Calculated properties

the gas-phase protolysis B(CH3)2(OCH3) + CH3OH → B(CH3)(OCH3)2 + CH4
functional: PBE0-D3(BJ)//ωB97X-D3(BJ)
remark: the same calculation in ωB97M-V missed its lab check on activation energies
ΔH‡(298 K) relative to separated reactants on the singlet surface: 106.2 kJ mol⁻¹

shorted metal-ferroelectric-metal structure of Pca2_1 Hf0.5Zr0.5O2(111) with Ru(0001) as top and bottom electrodes, 6 cation planes thick, ordered alloy, hcp Ru strained to fit the film, abrupt single-domain model, polarization counted from cubic fluorite, with W in place of the metal of the electrode's first plane at its top interface, polarized toward the top interface, at the interface that the polarization points away from
functional: r²SCAN+rVV10
remark: not checked against measurements; the film became distorted at an interface
number of contacts per unit area between film Hf and electrode Ru atoms: 15.5 per nm²
minimum d(Hf–Ru) across the interface (film Hf, electrode Ru): 2.98 angstrom
mean contact distance between the film's hafnium and the electrode's ruthenium atoms: 3.41 angstrom

wurtzite GaN in P63mc, Be on Ga's site next to Zn on Ga's site, charge -1, spin 1/2, about C1 symmetry, nucleus: Ga with 4 N at 1.94 to 1.97 Å, 3.45 Å from the atom with the most spin
functional: DD-PBE0 on HSE06 geometries
nuclear quadrupole coupling constant (NQCC) of gallium-69: -9.89 MHz
net spin within the atom's Voronoi cell: -0.002 electrons

Si(001)-(2×1):Cl surface, band of the symmetric Si-Cl stretch of Cl bonded to Si (mixed with the Si-Si stretch of Si bonded to three Cl and Si; motion of the slab's own bonds; one mode per cell) at the reacting site after the step SiCl2(g) + Cl* → SiCl3* (at a surface Si atom), 2.4 nm² supercell
functional: rev-vdW-DF2
remark: the product may have lower forms
mean length of the bonds involved in the stretch: 2.052 angstrom